## Ag2Al2STe3 (P1, no. 1), 42% unlike-species pairs, P1 ordering
DFT (PBEsol) results
formation energy: -0.4 eV per atom

## BaCa2GaO4F (I4/mcm, no. 140), -3% biaxial strain parallel to (001)
HSE06 hybrid DFT results
lattice constant a: 6.458 Å
lattice constant c: 11.31 Å
density: 5.215 g/cm³
mean distance to the nearest neighbour: 2.116 Å
shortest distance from Ba to its first shell of neighbours: 2.781 Å
longest distance from Ba to its first shell of neighbours: 2.827 Å

## Cs2IrF5 (P4/mmm, no. 123)
DFT (PBEsol) results
volume: 22 Å³ per atom

## 4H-ZnS, initial structure: P63mc
r2SCAN meta-GGA results
density: 4.133 g/cm³
mean distance to the nearest neighbour: 2.333 Å
lattice constant a: 3.808 Å
lattice constant c: 12.47 Å
shortest distance from Zn to another atom: 2.333 Å
observed: a = 3.814, c = 12.46 Å (4H); ZnS (phase not stated): density 4.08 g/cm³

## CTe2 (Pbcn, no. 60), under 2 GPa pressure
rVV10 results
volume: 28 Å³ per atom

## HfPdMn (I4mm, no. 107)
DFT (PBEsol) results
volume: 16 Å³ per atom

## Ti4IrNi3 (R-3m, no. 166), +1.6% biaxial strain in (0001), no Poisson relaxation
DFT (PBEsol) results
calculated band gap: 0.0 eV

## C4H16Cl6N2Pt (Immm, no. 71), [100] axis strained by -2.4%, remaining dimensions unchanged
GW (G₀W₀@r2SCAN) results
calculated smallest direct gap: 4.955 eV

## Pb3STe2 (Immm, no. 71), +1.5% biaxial strain parallel to (010)
HSE06 hybrid DFT results
remark: doubtful
electron effective mass: 0.16 electron masses

## Al2B2NAs3 (Amm2, no. 38)
r2SCAN meta-GGA results
volume: 15 Å³ per atom

## Cs2CuBrCl6 (I4/mmm, no. 139)
CAM-B3LYP results
calculated smallest direct gap: 4.180 eV

## Ir6LiAl5 (Cmmm, no. 65), +0.5% [001] uniaxial strain
r2SCAN meta-GGA results
remark: doubtful
energy relative to the unstrained cell: 0.314 meV/atom